{"compound": "Br8 Cd1 Li3 Na3", "space_group": "C2/m", "system": "+1.5% (100) biaxial strain, out-of-plane dimension fixed", "method": "DFT-PBEsol", "average nearest-neighbour interatomic distance [Å]": 2.816, "shortest Li nearest-neighbour distance [Å]": 2.779, "longest Li bond length in the first coordination shell [Å]": 2.894}
{"compound": "Cr1 N3 Ti2", "space_group": "Immm", "system": "shear strain of +4.5% between the [100] and [010] directions", "method": "DFT-PBE", "average nearest-neighbour interatomic distance [Å]": 2.080, "shortest N nearest-neighbour distance [Å]": 2.070, "longest N bond length in the first coordination shell [Å]": 2.154}
{"compound": "Cd2 Cl1 P1", "space_group": "P3m1", "system": "lattice fixed to that of Hg2PCl", "method": "DFT-r2SCAN", "average nearest-neighbour interatomic distance [Å]": 2.547, "average distance from the Cd site to the atoms in its nearest-neighbour shell [Å]": 2.492}
{"compound": "RuCo5Cu", "space_group": "P-6m2", "system": "+1.2% shear strain between [0001] and [1-100]", "method": "DFT-PBE", "average nearest-neighbour interatomic distance [Å]": 2.479, "shortest Co nearest-neighbour distance [Å]": 2.424, "longest Co bond length in the first coordination shell [Å]": 2.596}
{"compound": "Ga1 K3 S3", "space_group": "P21/c", "system": "lattice fixed to that of K3GaSe3", "method": "DFT-PBE", "average nearest-neighbour interatomic distance [Å]": 2.708, "average distance from the S site to the atoms in its nearest-neighbour shell [Å]": 2.354}
{"compound": "alpha-bismuth triborate", "space_group": "C2", "system": "+2.25% (100) biaxial strain, out-of-plane dimension fixed", "method": "DFT-PBE", "average nearest-neighbour interatomic distance [Å]": 1.461, "shortest B nearest-neighbour distance [Å]": 1.348, "longest B bond length in the first coordination shell [Å]": 1.513}
{"compound": "ordered KTa0.5Nb0.5O3", "space_group": "P4/mmm", "system": "shear strain of +3.6% between the [100] and [001] directions", "method": "DFT-PBEsol", "average nearest-neighbour interatomic distance [Å]": 2.147, "shortest Ta nearest-neighbour distance [Å]": 1.994, "longest Ta bond length in the first coordination shell [Å]": 1.997}
{"compound": "Cs1 Pt2 Se3", "space_group": "R-3m", "system": "lattice fixed to that of CsPt2S3", "method": "DFT-r2SCAN", "average nearest-neighbour interatomic distance [Å]": 2.621, "Se-site bond length averaged over the 3 nearest neighbours [Å]": 2.453}